Calculated properties

compound & symmetry & case & theory & remark & result \\
\hline
amorphous mixed oxide of indium, gallium and zinc in the atomic proportions 2:3:1 & - & O atom (neighbours Ga at 1.84 Å (which has 5 O), Ga at 1.86 Å (5 O), Zn at 1.94 Å (5 O)), pristine structure from quench run 1, 1 eV line broadening, absolute energy scale set by the measured peak of ZnO & r²SCAN with a full core hole & not checked against measurements; a learned potential made the glass & O K-edge XANES peak height (absolute cross section, peak 1 of 3) 1.20 Mb; O K-edge absorption cross section at the 2nd of 3 peaks 0.72 Mb; O K-edge absorption cross section at the 3rd of 3 peaks 0.49 Mb \\
Ru$_2$Al$_3$ & I4/mmm, No. 139 & Nb impurity, element-rich limits at μ$_i$ = μ$_i$(pure element) or where a vacancy formation energy reaches zero, other compounds neglected & RPBE on r²SCAN geometries & the same calculation in r2SCAN missed its lab check; this route is in doubt & equilibrium E$_a$ for Ru-vacancy-assisted diffusion from the ground-state site, Ru-rich 7.72 eV; Q (V_Al mechanism, equilibrium, Ru-rich, from the most stable site) 2.79 eV; Q (V_Ru mechanism, equilibrium, Al-rich, from the most stable site) 3.39 eV; equilibrium E$_a$ for Al-vacancy-assisted diffusion from the ground-state site, Al-rich 4.07 eV \\
amorphous mixed oxide of indium, gallium and zinc in the atomic proportions 1:3:2 & - & mean spectrum of 8 random O atoms, pristine structure from quench run 5, 1 eV line broadening, absolute energy scale set by the measured peak of ZnO & r²SCAN with a full core hole & such values missed their lab check; a learned potential made the glass & O K-edge XANES onset energy at σ = 0.25 Mb 532.25 eV; E$_{centroid}$ (O K-edge XAS, 528–548 eV) 538.65 eV; oxygen K-edge absorption peak energy (1st of 2 peaks) 534.5 eV; energy of the 2nd of 2 peaks in the O K-edge XANES 537.1 eV \\
indium gallium oxide (amorphous, 1 In per 2 Ga) & - & O atom (bonded to 3 In and 1 Ga; 2.70 Å from the defect) at an O vacancy holding one H (charge -1; as H on metal; the missing O was bonded to 3 In and 1 Ga; nearest metals Ga at 1.8 Å, In at 2.2 Å, In at 2.4 Å, In at 2.7 Å and Ga at 2.8 Å) & HSE06 on r²SCAN geometries & such values missed their lab check; a learned potential made the glass; metals trap two of the electrons, and in HSE06 such forms are almost never as stable as charge +1; includes a lasting rearrangement of the glass; the sign means little, as η is near 1 & C_Q (e²qQ/h) of ¹⁷O -1.78 MHz \\
low-cristobalite SiO$_2$(101) (single-silanol coverage: 4.9 nm⁻²) & - & band of the Hf-N stretch of N bonded to two C and Hf (mixed with the skeletal bend at N bonded to two C and Hf; the lower in wavenumber of 2 such; one mode per cell) at the reacting site before the step O-Hf(C5H5)(NMe2)2* → O-HfH(C5H5)(NMe2)* + MeN=CH2 (earlier: HfCp(NMe2)3 binds at O-H and loses NMe2 as HNMe2), supercell cross-section 1.6 nm² & rev-vdW-DF2 & such values missed their lab check in r2SCAN+rVV10 & band position (harmonic approximation) 479 cm⁻¹ \\
Ga atom inserted into amorphous Ta$_4$N & - & inserted into the largest voids, then relaxed, average over sites & r²SCAN & a learned potential made the glass & electrons lost by Ga at its resting site (Bader analysis) -0.93 e; Bader volume of Ga at rest 16.5 Å³; magnetic moment of Ga at rest 0 Bohr magnetons; distance from Ga to its nearest neighbor at rest 2.55 Å \\
Pca2₁ HfO$_2$ with 6.25% Sr on cation sites, compensated by vacancies on 3.12% of O sites & - & film constrained in plane to the (111) net of the polar phase, biaxially strained by -2%, own lowest-energy orientation, alloy modeled by one Hf$_{30}$Sr$_2$O$_{62}$ SQS & PBEsol & not checked against measurements & smallest of the three pseudocubic lattice parameters 4.997 Å; intermediate edge length of the pseudocubic cell 5.073 Å; longest pseudocubic axis 5.216 Å \\
SiH$_3$Cl(a) → SiH$_2$Cl(a) + H(a) on Si-terminated Mo$_3$Si(110) predosed to a coverage of 17.7 F atoms/nm² & - & cell cross-section 1.35 nm^2 & rev-vdW-DF2 & this method missed its lab check on clean surfaces' barriers; the surface itself rearranges; the layer rearranges into a higher form than its reference, and a lower one may exist & E$_a$ from the adsorbed reactant 3.05 eV; activation energy of the reverse reaction from the separately adsorbed products 1.33 eV; transition-state energy relative to the gas-phase reactant 2.79 eV \\
amorphous mixed oxide of indium, gallium and zinc in the atomic proportions 1:1:2 & - & Zn atom (neighbours O at 1.87, 1.91 and 1.96 Å; nearest metal Ga at 3.02 Å; 2.51 Å from the defect) at an O vacancy with one H 2.2 Å away (charge 0; as H on metal; the missing O was bonded to 2 Ga and 1 Zn; the metals nearest to the vacant site are Ga at 1.9 Å, Zn at 2.5 Å, Ga at 2.7 Å, Zn at 3.1 Å and Zn at 3.2 Å) & r²SCAN & not checked against measurements; a learned potential made the glass; the isotropic part lacks core polarization; this form is never the stable one in HSE06 & zinc-67 isotropic hyperfine constant 21.9 MHz; principal ⁶⁷Zn hyperfine coupling constant of smallest magnitude 18.5 MHz; zinc-67 principal hyperfine parameter A of intermediate magnitude 20.1 MHz; largest-magnitude principal value of the ⁶⁷Zn hyperfine tensor 27.0 MHz \\
zinc-blende AlAs & F-43m & Be on Al's site next to a vacancy of As, charge -1, Cs symmetry, atom: the defect's Be, with 3 As as neighbours & r²SCAN & - & largest wavenumber from the one-atom partial Hessian (rest of the lattice frozen) 529 cm⁻¹; second-highest vibrational wavenumber from the single-atom partial Hessian (all other atoms frozen) 526 cm⁻¹; Einstein-oscillator wavenumber ν̃_E for one atom vibrating along its axis of smallest force constant in an otherwise rigid lattice 292 cm⁻¹ \\
H/diamond(110) & - & reaction H(g) + H* → H2(g) (abstraction by a radical) at a surface C atom, periodic surface cell, 1.07 nm² & RPBE//r²SCAN+rVV10 & not checked against measurements & reactant adsorption energy (negative if bound) 0.08 eV; reaction energy from separated reactants to separated products -0.57 eV; energy of the adsorbed products relative to the separated reactants, before desorption -0.55 eV; energy required to desorb the gaseous product -0.02 eV \\
the gas-phase dissociative electron attachment e⁻ + BCl3(py) → BCl2(py)⁻ + Cl & - & py: pyridine & CCSD(T)//ωB97X-D3(BJ) & not checked against measurements & 0 K thermochemical threshold energy 2.81 eV \\
1st TS for Si-Ge cleavage with OH⁻(aq) as the etching species and the Si(GeH$_3$)(OH)$_2$-GeH$_3$ cluster standing in for SiGe & - & 6 further explicit waters, etchant at 1 mol/L, associative path; at this point: Si-O forms and H transfer & B3LYP-D4/C-PCM & - & distance between the central Si and the leaving Ge 2.393 Å; unsigned wavenumber of the imaginary mode 298 cm⁻¹; length of the partially formed Si-O bond 2.743 Å; bond angle between the attacking and departing groups 74 degrees \\
aqueous cleavage of the Si-Si bond of Si(OH)-Si across the dimer of a nine-atom cage cut from Si(100) and capped with H (a cluster model of silicon) by F⁻ & - & associative attack at 1 molar etchant, with 3 more water molecules included explicitly & ωB97M-V/C-PCM//B3LYP-D4 & this method missed its lab check & activation free energy at 25 °C (largest rise from the reactants or any earlier minimum) 31.2 kJ mol⁻¹; log₁₀(k$_{TST}$/s⁻¹) per bond (25 °C, [etchant] = 1 M) 7.3 \\
amorphous InGa$_3$Zn$_2$O$_8$ capped with amorphous HfO$_2$ & - & Hf atom (bonded to 6 O at 2.02 to 2.32 Å and 2 F at 2.14 to 2.50 Å; bonded to the added F; 0.2 Å into the amorphous HfO2 from the interface) at an O vacancy with added 2 F (charge 0; 0.2 Å into the amorphous HfO2 from the interface) in a stack & r²SCAN ΔSCF on HSE06 geometries & atoms' shifts narrowly missed their lab check; one small model of the interface; includes a wider rearrangement of the stack; a lower structure may be missing; the frozen core made Hf's shifts 21% too large in test molecules & ΔBE(Hf 4f) vs. the interior mean of defect-free amorphous HfO$_2$ 0.01 eV \\
F/Si$_{0.5}$Ge$_{0.5}$(100)-(2×1) at a coverage of one F on each dimer atom & - & etch step (*Ge)(*Si)GeF2 + F2(g) → (*Ge)GeF3 + *SiF (F2 breaking the Ge-Si back bond; once the site has reacted with 1 F2), reacting Ge with initial Ge–F 1.72, 1.78 Å, Ge–Si 2.40 Å and Ge–Ge 2.43 Å, 2.40 Å bond cleaved, 1.22 nm² supercell & r²SCAN+rVV10 & its k-points omit Γ, so the gap may be too wide; one random arrangement of the alloy & calculated electronic band gap of the thin slab prior to the step, with surface states included 1.49 eV \\